Calculated properties

BaCaTi2O6 (space group Cmcm) | rigid-ion Morse (force field) (remark: doubtful) | Voigt–Reuss–Hill shear modulus 86.97 GPa | aggregate Young's modulus Y (VRH) 222.7 GPa | Poisson's ratio (Voigt–Reuss–Hill average) 0.280 | polycrystalline longitudinal sound velocity 7.501 km/s | transverse sound velocity v_t of the polycrystalline aggregate 4.146 km/s | Debye temperature from elastic wave velocities 598.8 K
rhombohedral Al₅PAs₄ (space group #160) | GFN1-xTB (tight binding) | Voigt–Reuss–Hill shear modulus 29.46 GPa | aggregate Young's modulus Y (VRH) 77.18 GPa | second-order elastic constant C11 114.7 GPa | second-order elastic constant C12 48.30 GPa | second-order elastic constant C13 40.20 GPa | second-order elastic constant C33 122.5 GPa
tetragonal Sc₂Pd₂Pb (space group #127) | PET-OMat-S (machine-learned potential) | Voigt–Reuss–Hill shear modulus 36.66 GPa | aggregate Young's modulus Y (VRH) 97.16 GPa | second-order elastic constant C11 147.4 GPa | second-order elastic constant C12 81.09 GPa | second-order elastic constant C13 60.13 GPa | second-order elastic constant C33 139.2 GPa
cubic LiPt (space group #221) | MACE-MPA-0 (machine-learned potential) | Voigt–Reuss–Hill shear modulus 48.59 GPa | aggregate Young's modulus Y (VRH) 126.3 GPa | second-order elastic constant C11 143.4 GPa | second-order elastic constant C12 86.07 GPa | second-order elastic constant C44 69.16 GPa | Poisson's ratio (Voigt–Reuss–Hill average) 0.300
rhombohedral Li₂SbTaO₆ (space group #146) | MACE-MPA-0+D3(BJ) (machine-learned potential) | Voigt–Reuss–Hill shear modulus 38.99 GPa | aggregate Young's modulus Y (VRH) 100.9 GPa | second-order elastic constant C11 204.5 GPa | second-order elastic constant C12 84.29 GPa | second-order elastic constant C13 20.43 GPa | second-order elastic constant C33 123.2 GPa
tetragonal zirconium germanate (ZrGeO₄) (space group #125) | rigid-ion Morse (force field) | Voigt–Reuss–Hill shear modulus 94.47 GPa | aggregate Young's modulus Y (VRH) 253.0 GPa | Poisson's ratio (Voigt–Reuss–Hill average) 0.339 | polycrystalline longitudinal sound velocity 7.989 km/s | transverse sound velocity v_t of the polycrystalline aggregate 3.944 km/s | Debye temperature from elastic wave velocities 604.2 K
rhombohedral InGaSe₂ (space group #160) | LDA | Voigt–Reuss–Hill shear modulus 18.03 GPa | aggregate Young's modulus Y (VRH) 45.18 GPa | second-order elastic constant C11 84.78 GPa | second-order elastic constant C12 25.04 GPa | second-order elastic constant C13 13.40 GPa | second-order elastic constant C33 33.48 GPa
Ga2AlP2As (space group P3m1) | MACE-MPA-0 (machine-learned potential) | Voigt–Reuss–Hill shear modulus 41.71 GPa | aggregate Young's modulus Y (VRH) 107.1 GPa | second-order elastic constant C11 147.0 GPa | second-order elastic constant C12 55.83 GPa | second-order elastic constant C13 46.28 GPa | second-order elastic constant C33 151.2 GPa
monoclinic Cd₂SiMoO₇ (space group #8) | MACE-MPA-0 (machine-learned potential) | Voigt–Reuss–Hill shear modulus 31.29 GPa | aggregate Young's modulus Y (VRH) 83.80 GPa | Poisson's ratio (Voigt–Reuss–Hill average) 0.339 | polycrystalline longitudinal sound velocity 5.156 km/s | transverse sound velocity v_t of the polycrystalline aggregate 2.543 km/s | Debye temperature from elastic wave velocities 349.6 K
PtAu7 (space group Fm-3m) | EAM (force field) | Voigt–Reuss–Hill shear modulus 28.35 GPa | aggregate Young's modulus Y (VRH) 80.49 GPa | second-order elastic constant C11 187.3 GPa | second-order elastic constant C12 156.9 GPa | second-order elastic constant C44 42.92 GPa | Poisson's ratio (Voigt–Reuss–Hill average) 0.420
CaSc2Sn2 (space group P4mm) | PET-OMAD-S (machine-learned potential) | Voigt–Reuss–Hill shear modulus 10.62 GPa | aggregate Young's modulus Y (VRH) 28.61 GPa | second-order elastic constant C11 60.41 GPa | second-order elastic constant C12 6.34 GPa | second-order elastic constant C13 26.52 GPa | second-order elastic constant C33 41.14 GPa
monoclinic SrGa₂As₂ (space group #14) | PET-OMat-S (machine-learned potential) | Voigt–Reuss–Hill shear modulus 24.29 GPa | aggregate Young's modulus Y (VRH) 60.56 GPa | Poisson's ratio (Voigt–Reuss–Hill average) 0.246 | polycrystalline longitudinal sound velocity 3.801 km/s | transverse sound velocity v_t of the polycrystalline aggregate 2.205 km/s | Debye temperature from elastic wave velocities 249.0 K
tetragonal Cs₂SnCdCl₆ (space group #123) | LDA (remark: doubtful) | Voigt–Reuss–Hill shear modulus 14.05 GPa | aggregate Young's modulus Y (VRH) 37.05 GPa | second-order elastic constant C11 72.19 GPa | second-order elastic constant C12 13.75 GPa | second-order elastic constant C13 15.41 GPa | second-order elastic constant C33 72.89 GPa
trigonal sulfur (S) (space group #152) | PBE+D4 | Voigt–Reuss–Hill shear modulus 11.21 GPa | aggregate Young's modulus Y (VRH) 28.26 GPa | second-order elastic constant C11 18.21 GPa | second-order elastic constant C12 6.73 GPa | second-order elastic constant C13 15.63 GPa; vs experimental value: S (Fddd): Young's modulus = 19.5 GPa; S (orthorhombic, Fddd): shear modulus = 5.3 GPa (single crystal, 298 K, isotropic average)
Pt3Li (space group Pm-3m) | PET-OMAD-S (machine-learned potential) | Voigt–Reuss–Hill shear modulus 101.7 GPa | aggregate Young's modulus Y (VRH) 262.1 GPa | second-order elastic constant C11 299.7 GPa | second-order elastic constant C12 160.5 GPa | second-order elastic constant C44 131.0 GPa | Poisson's ratio (Voigt–Reuss–Hill average) 0.289
monoclinic MgZn₃Se₄ (space group #8) | MACE-MPA-0 (machine-learned potential) | Voigt–Reuss–Hill shear modulus 21.65 GPa | aggregate Young's modulus Y (VRH) 57.13 GPa | Poisson's ratio (Voigt–Reuss–Hill average) 0.319 | polycrystalline longitudinal sound velocity 4.249 km/s | transverse sound velocity v_t of the polycrystalline aggregate 2.189 km/s | Debye temperature from elastic wave velocities 250.8 K
rock salt gallium nitride (space group #225) | PET-OMAD-S (machine-learned potential) | Voigt–Reuss–Hill shear modulus 155.0 GPa | aggregate Young's modulus Y (VRH) 384.7 GPa | second-order elastic constant C11 367.2 GPa | second-order elastic constant C12 187.5 GPa | second-order elastic constant C44 223.3 GPa; vs experimental value: GaN (P63mc): Young's modulus = 295 GPa (nanoindentation); GaN (wurtzite, P63mc): shear modulus = 121 GPa (single crystal, indentation)
tetragonal SnSiGe₂ (space group #115) | PET-OMAD-S (machine-learned potential) | Voigt–Reuss–Hill shear modulus 28.40 GPa | aggregate Young's modulus Y (VRH) 73.56 GPa | second-order elastic constant C11 103.9 GPa | second-order elastic constant C12 30.39 GPa | second-order elastic constant C13 45.91 GPa | second-order elastic constant C33 85.97 GPa
rhombohedral ScAlN₂ (space group #166) | SevenNet-0 (machine-learned potential) | Voigt–Reuss–Hill shear modulus 107.7 GPa | aggregate Young's modulus Y (VRH) 285.5 GPa | second-order elastic constant C11 435.3 GPa | second-order elastic constant C12 225.2 GPa | second-order elastic constant C13 157.7 GPa | second-order elastic constant C33 500.3 GPa
ZnGeN2 (space group R3m) | PET-MAD-S 1.6 (machine-learned potential) | Voigt–Reuss–Hill shear modulus 88.45 GPa | aggregate Young's modulus Y (VRH) 224.0 GPa | second-order elastic constant C11 304.1 GPa | second-order elastic constant C12 108.0 GPa | second-order elastic constant C13 71.25 GPa | second-order elastic constant C33 327.1 GPa
rhombohedral Ru₄GeSi₃ (space group #146) | SevenNet-0 (machine-learned potential) | Voigt–Reuss–Hill shear modulus 37.25 GPa | aggregate Young's modulus Y (VRH) 90.01 GPa | second-order elastic constant C11 105.1 GPa | second-order elastic constant C12 26.03 GPa | second-order elastic constant C13 18.27 GPa | second-order elastic constant C33 127.9 GPa
GeZnO2 (space group Pmn21) | MACE-MPA-0 (machine-learned potential) | Voigt–Reuss–Hill shear modulus 13.41 GPa | aggregate Young's modulus Y (VRH) 33.06 GPa | Poisson's ratio (Voigt–Reuss–Hill average) 0.233 | polycrystalline longitudinal sound velocity 2.930 km/s | transverse sound velocity v_t of the polycrystalline aggregate 1.729 km/s | Debye temperature from elastic wave velocities 227.6 K
KLaNBr (space group R3m) | PET-OMat-S+D3(BJ) (machine-learned potential) | Voigt–Reuss–Hill shear modulus 20.83 GPa | aggregate Young's modulus Y (VRH) 54.15 GPa | second-order elastic constant C11 82.54 GPa | second-order elastic constant C12 40.81 GPa | second-order elastic constant C13 23.59 GPa | second-order elastic constant C33 69.63 GPa
rhombohedral Sn₂Si₃Ge₅ (space group #160) | SevenNet-l3i5 (machine-learned potential) | Voigt–Reuss–Hill shear modulus 24.28 GPa | aggregate Young's modulus Y (VRH) 65.11 GPa | second-order elastic constant C11 105.3 GPa | second-order elastic constant C12 50.74 GPa | second-order elastic constant C13 47.19 GPa | second-order elastic constant C33 112.2 GPa